DFT results

## CuPdSbSe3 [P212121]
DFT (r2SCAN) results
bulk-to-shear modulus ratio: 2.22
compressional wave velocity: 3.19 km s⁻¹
shear wave velocity: 1.70 km s⁻¹
average sound velocity: 1.90 km s⁻¹
Debye characteristic temperature: 199 K
amorphous limit of the lattice thermal conductivity: 0.45 W/mK

## Pd4Ag4Au [I4/mmm]
DFT (r2SCAN) results
plasma energy ħω_p: 5.61 eV
rms Fermi velocity ⟨v_F²⟩^(1/2): 7.73 ×10⁵ m/s
resistivity–mean free path product (ρλ): 12.7 ×10⁻¹⁶ Ω m²
minimum plasma frequency: 5.45 eV
Drude plasma energy (maximum over directions): 5.70 eV
ρλ along the most favorable axis: 12.5 ×10⁻¹⁶ Ω m²

## VSiAs [P4/nmm]
DFT (r2SCAN) results
elastic modulus c11: 320 GPa
elastic modulus c12: 91.5 GPa
elastic modulus c13: 65.2 GPa
elastic modulus c33: 339 GPa
elastic modulus c44: 107 GPa
elastic modulus c66: 156 GPa

## Li3Mn2USe6 [C2/m]
hybrid DFT (HSE06) results
theoretical VBM–CBM gap: 1.14 eV